Simulation summary

1. monoclinic rubidium yttrium telluride (RbY3Te5) in P2_1/m, No. 11, spin-paired calculation: r2SCAN+rVV10 ΔE_f -1.64 eV per atom
2. monoclinic WTaSeS3 in Pm, No. 6: r2SCAN+rVV10 ΔE_f -0.98 eV per atom
3. cubic actinium iron aluminum oxide (Ac2FeAlO6) in Fm-3m, No. 225: r2SCAN+U ΔE_f -3.26 eV per atom
4. orthorhombic manganese chromium vanadium oxide (MnCrVO4) in Imma, No. 74: DFT-r2SCAN ΔE_f -2.41 eV per atom
5. monoclinic potassium beryllium manganese fluoride (KBeMnF6) in C2/c, No. 15: DFT-r2SCAN ΔE_f -3.12 eV per atom
6. hexagonal titanium molybdenum nitride (TiMo2N3) in P6_3/mmc, No. 194: DFT-PBE ΔE_f -0.69 eV per atom
7. tetragonal lithium titanium sulfide (Li4TiS4) in P4_2/nmc, No. 137: r2SCAN+rVV10 ΔE_f -1.50 eV per atom
8. monoclinic iron molybdenum oxide (Fe7MoO12) in C2/m, No. 12: r2SCAN+U ΔE_f -1.68 eV per atom
9. trigonal manganese dioxide in P-3m1, No. 164: DFT-PBE ΔE_f -1.61 eV per atom; vs observed: MnO2 (TiO2 type): formation enthalpy = -520 kJ/mol
10. MnTiI4 in R-3m: r2SCAN+U+rVV10 ΔE_f -0.93 eV per atom
11. tetragonal MgLi2GeS4 in I-4, No. 82: DFT-r2SCAN ΔE_f -1.20 eV per atom
12. tetragonal Hf2Pd2Tl intermetallic in P4/mbm, No. 127: DFT-r2SCAN ΔE_f -0.53 eV per atom
13. monoclinic cesium lanthanum copper selenide (CsLaCu2Se4) in Pc, No. 7: r2SCAN+rVV10 ΔE_f -1.08 eV per atom
14. orthorhombic chromium uranium nitride (CrU2N3) in Immm, No. 71: DFT-PBE ΔE_f -1.15 eV per atom
15. hexagonal BOBr in P6_3/m, No. 176: DFT-r2SCAN ΔE_f -1.65 eV per atom
16. monoclinic BaRbAsO4 in C2/m, No. 12: DFT-HSE06 ΔE_f -2.10 eV per atom